Simulation summary

Q: What does revPBE give for a sheet of WS2 (two layers, turned 180°, S over S)?
A: The E_vac − E_CBM is 3.71 eV.

Q: What does LDA give for a freestanding sheet of Bi₂Se₃ (two layers, parallel, Se over a deeper Se)?
A: The E_vac − E_CBM is 5.26 eV.

Task: estimate the PBEsol+D3(BJ) result for a freestanding sheet of BiSbTe₃.
Answer: E_vac − E_CBM 4.32 eV

Task: estimate the rVV10 result for a freestanding sheet of WSeTe (two layers, turned 180°, Se over a hollow) (remark: doubtful).
Answer: E_vac − E_CBM 3.45 eV

Q: What does PBE+D3(BJ) give for a freestanding sheet of ordered AlSe₀.₅S₀.₅ (two layers, parallel, Se over a hollow) (remark: doubtful)?
A: The E_vac − E_CBM is 4.12 eV.

Q: What does HSE06+D3(BJ) give for a freestanding sheet of SnS₂ (two layers, parallel, S over a deeper S)?
A: The E_vac − E_CBM is 4.95 eV.

Q: What does PBE+D3 give for a freestanding sheet of InSe (two layers, turned 180°, Se over a hollow)?
A: The E_vac − E_CBM is 4.57 eV.

Q: What does PBE0@PBE give for a freestanding sheet of BiSbSe₂Te (two layers, parallel, Se over Te)?
A: The E_vac − E_CBM is 4.29 eV.

Task: estimate the optB88-vdW result for a sheet of MoTe2 (two layers, turned 180°, Te over Mo).
Answer: E_vac − E_CBM 4.10 eV

Task: estimate the LDA result for a sheet of WSe2 (two layers, parallel, Se over W) (remark: doubtful).
Answer: E_vac − E_CBM 3.95 eV

Q: What does rVV10 give for a freestanding sheet of PbSe (two layers, parallel, Pb over a hollow) (remark: doubtful)?
A: The E_vac − E_CBM is 5.90 eV.

Q: What does r2SCAN+D3(BJ)+SOC give for a freestanding sheet of PtS₂?
A: The E_vac − E_CBM is 4.56 eV.

Task: estimate the revPBE+D3(BJ) result for a freestanding sheet of Bi₂SeTe₂ (two layers, parallel, Te over Te) (remark: doubtful).
Answer: E_vac − E_CBM 4.83 eV

Q: What does PBE+D3(BJ) give for a freestanding sheet of SnSSe (two layers, parallel, S over S) (remark: doubtful)?
A: The E_vac − E_CBM is 5.03 eV.

Task: estimate the PBE result for a freestanding sheet of PtO₂.
Answer: E_vac − E_CBM 5.28 eV

Task: estimate the LDA result for a freestanding sheet of BN.
Answer: E_vac − E_CBM 1.61 eV

Q: What does LDA give for a sheet of PbBi2Te4 (two layers, parallel, Te over Bi)?
A: The E_vac − E_CBM is 4.68 eV.

Task: estimate the optB88-vdW result for a freestanding sheet of BiSbSTe₂ (two layers, turned 180°, Te over Sb).
Answer: E_vac − E_CBM 4.49 eV

Q: What does PBE+D3(BJ) give for a freestanding sheet of MoSe₂ (two layers, parallel, Se over Se)?
A: The E_vac − E_CBM is 3.87 eV.

Q: What does LDA give for a freestanding sheet of GeBrI (two layers, turned 180°, I over I) (remark: doubtful)?
A: The E_vac − E_CBM is 4.86 eV.

Q: What does PBE+D3(BJ) give for a sheet of InGaSSe?
A: The E_vac − E_CBM is 4.52 eV.

Task: estimate the PBE+D3(BJ) result for a freestanding sheet of Sb₂Se₂Te (remark: doubtful).
Answer: E_vac − E_CBM 4.16 eV

Task: estimate the LDA result for a freestanding sheet of GaTe (two layers, turned 180°, Te over Ga).
Answer: E_vac − E_CBM 4.44 eV

Task: estimate the PBE result for a freestanding sheet of SnSb₂Te₄ (two layers, parallel, Te over Sb).
Answer: E_vac − E_CBM 4.26 eV